the elementary step CH₃N(C)CH₂CHCH₂* + * → CH₃N(C)CH₂CCH₂* + H* on Ni(111) was studied in rev-vdW-DF2 (remark: this method missed its lab check), where its intrinsic activation energy of the surface step, from the adsorbed reactant equals 0.68 eV.
Copper in an interstitial position in rhombohedral LaAlO₃ was studied in HSE06 (remark: a lower state may be missing; less sure for a partly filled d or f shell; r2SCAN misplaces the host's 4f levels; the host's gap may be too narrow; a less sure level; this method missed its lab check), where its (0/+1) charge transition level above the VBM equals 5.11 eV and its (0/+1) charge transition level below the CBM equals 0.37 eV.
Within HSE06, the gallium-zinc pair (Ga_Al–Zn_Al) in Al1 N1 (charge 0, spin 1/2, about Cs symmetry, nucleus: N with 3 Al at 1.90 Å and 1 Zn at 2.21 Å, with the most spin) is found to have a smallest-magnitude principal value of the ¹⁴N hyperfine tensor of -11.0 MHz, a principal component of A(¹⁴N) with the second-largest magnitude of -11.0 MHz, a largest-magnitude principal value of the ¹⁴N hyperfine tensor of 76.4 MHz and a core-polarization correction to the ¹⁴N Fermi-contact hyperfine coupling of -29.1 MHz.
Within r2SCAN, an O atom (bonded to 2 In and 1 Ga; 2.45 Å from the defect) (the higher in shift of 2 such) at interstitial H (charge -1; as H on metal; nearest metals Ga at 1.6 Å, In at 2.1 Å, Ga at 3.0 Å, Ga at 3.1 Å and Ga at 3.4 Å) in amorphous In-Ga oxide (In:Ga = 2:1) (remark: not checked against measurements; a learned potential made the glass; usually not the lowest form at this charge; without the cell's charged background, about 0.2 eV higher per unit of positive charge; with the core hole its sign may differ) is found to have a ΔEB(O 1s, initial state) with respect to the pristine-film O average of -0.38 eV and an initial-state chemical shift of the O 1s XPS binding energy from the same atom's defect-free value of -0.13 eV.
Ca on Hf's site in monoclinic HfO2 in P21/c (charge -1, spin 1/2, about C1 symmetry, nucleus: Hf with 7 O at 2.04 to 2.22 Å, 2.2 Å from the atom with the most spin) was studied in PBEsol on HSE06 geometries (remark: this charge is never the stable one), where its spin density integrated over the atom's Voronoi cell equals -0.009 electrons.
A nickel dopant on a gallium site in Ga1 Sb1 (total magnetic moment 2 μB for q = -1 and 1 μB for q = -2) was studied in DD-r2SCAN (remark: from an extrapolated curve; such barriers missed their lab check, and real ones can be far lower), where its classical barrier to hole trapping by the defect in charge state -2, from configuration-coordinate curves equals 0.85 eV.
Within HSE06, the indium-vacancy pair (In_Ga–V_N) in Ga1 N1 (ground-state configuration in each charge state) (remark: not checked against measurements) is found to have a Fermi level above EV at which the stable charge state changes between +2 and +1, for a hydrostatic volume change of +1.5% of 0.113 eV, an ε(+2/+1) − E_VBM at +2% biaxial (001) strain of 0.173 eV and a Fermi level above EV at which the stable charge state changes between +2 and +1, for the lowest-energy defect orientation at +1% strain under uniaxial stress along [100] of 0.025 eV.
The reaction Si-H* + SbCl3 → Si-SbCl2* + HCl (ligand exchange on a hydrogen-ended surface) on Si(100)-(2×1), with one H on each dimer atom (1.18 nm² cell) was studied in transition-state theory on ωB97M-V//r2SCAN+rVV10 (remark: not checked against measurements; a lower path may exist), where its log10 of the rate in s⁻¹ per unoccupied site for gas-phase reactant at 1 Torr crossing the barrier at 100 °C equals -22.5, its log10 of the rate in s⁻¹ per unoccupied site for gas-phase reactant at 1 Torr crossing the barrier at 200 °C equals -17.4, its log10 of the rate in s⁻¹ per unoccupied site for gas-phase reactant at 1 Torr crossing the barrier at 300 °C equals -14.0, its log10 of the rate in s⁻¹ per unoccupied site for gas-phase reactant at 1 Torr crossing the barrier at 400 °C equals -11.6, its log10 of the rate constant in s⁻¹ from the adsorbed state at 100 °C equals -17.0 and its log10 of the rate constant in s⁻¹ from the adsorbed state at 200 °C equals -10.6.
An O atom (bonded to 2 In, 1 Ga and 1 Zn; 3.22 Å from the defect) at an O vacancy with one H 2.4 Å away (charge -1; as H on metal; the missing O was bonded to 3 In and 1 Ga; the metals nearest to the vacant site are Ga at 1.4 Å, In at 1.9 Å, In at 2.1 Å, In at 2.5 Å and Ga at 3.4 Å) in InGaZnO₄ with an amorphous structure was studied in HSE06 on r2SCAN geometries (remark: such values missed their lab check; a learned potential made the glass; it may ionize in a larger cell; metals trap two of the electrons, and in HSE06 such forms are almost never as stable as charge +1), where its ¹⁷O quadrupole coupling C_Q (eQV_zz/h) equals 2.27 MHz.
Within PBEsol, Mn_6 cluster on monolayer MoTe₂ (putative global minimum, unreacted with the surface) (remark: the same calculation in r2SCAN+rVV10 missed its lab check; rests on an intact structure that is metastable against reacting with the surface; its magnetic state differs between methods) is found to have an Eb/n relative to isolated gas-phase atoms (positive = bound) of 2.35 eV and a reaction energy for dissociation into adsorbed fragments of 3 and 3 atoms of 0.13 eV.
Within B3LYP-D4/C-PCM, the first intermediate in the aqueous cleavage of the Si-O bond of Si(OH)2-O in the ring Si(OH)2O(SiH2O)2 (a cluster model of strained SiO2) by H3PO4 with H3O⁺ (3 further explicit waters, etchant at 1 mol/L, its parts already together, associative path; at this point: adduct) is found to have a Si(central)–O(leaving) bond length of 1.669 Å.
Hf migration along the Σ5 (210)[001] symmetric tilt grain boundary in fcc Ir was studied in RPBE (remark: the same calculation in r2SCAN missed its lab check), where its energy difference between substitutional Hf and the most stable state of Hf there equals 0.00 eV, its energy of the Hf_Ir–V_Ir pair relative to the most stable Hf state there equals 0.55 eV and its relative stability of the Hf interstitial/interstitialcy (energy above the lowest-energy Hf state there) equals 1.56 eV.
A rhenium dopant on a titanium site in rutile TiO₂ in P4₂/mnm, #136 (spin-polarized, total moment 2 μB at charge state +1 and 3 μB at charge state 0, not the lowest-energy structure but a metastable one at charge state +1) was studied in HISS + one-dimensional multiphonon theory with HSE06 coupling (remark: the carrier changes its orbital on the way; depends on the cell's size; other routes probably dominate; such values missed their lab check badly, and real capture can be far faster), where its direct non-radiative multiphonon capture cross-section for electrons at room temperature, defect initially in charge state +1 equals 3e-18 cm².
Within HSE06 ΔSCF on r2SCAN+rVV10 geometries, an O atom (bonded to Mo) of intact adsorbed MoO2Cl2 on bare bixbyite Y2O3(111) (coverage 0.52 per nm²) (remark: its lab check passed, but had no case like this; partly dissociated, with a bond stretched by over 18%; at best metastable, as a reacted form is lower; less sure, as electrons probably drifted into a level that the hole pulls down) is found to have a BE(O 1s) relative to E_vac of the surface prior to adsorption (single-line experimental calibration) of 536.28 eV and an O 1s core-level shift with respect to the substrate line of 2.53 eV.
Within ωB97M-V/SMD//B3LYP-D4, the intermediate in the aqueous oxidation of the Si-H bond of Si(SiH3)2F-H (a cluster model of silicon) by peracetic acid with HF (3 further explicit waters, etchant at 1 mol/L, its parts already together, multistep oxidation; at this point: adduct) is found to have a Si-H WBO (bond to leaving group) of 0.89, a q_IAO(central Si) of 0.74 e, a charge of the departing H atom in the intrinsic atomic orbital basis of -0.17 e and a Si-O Wiberg bond order (new bond) of 0.35.
The chlorine-silicon pair (Cl_O–Si_Zr) in monoclinic ZrO₂ (charge 0, spin 1/2, on the O site with 3 Zr at a mean 2.09 Å, about C1 symmetry, nucleus: Si with 5 O at 1.72 to 1.86 Å and 1 Cl at 2.35 Å, part of the defect, 4.67 Å from the atom with the most spin) was studied in r2SCAN on HSE06 geometries (remark: this charge is never the stable one; the isotropic part lacks core polarization), where its ²⁹Si a_iso equals -0.18 MHz and its ²⁹Si dipolar hyperfine coupling T (A∥ = a_iso + 2T) equals -0.07 MHz.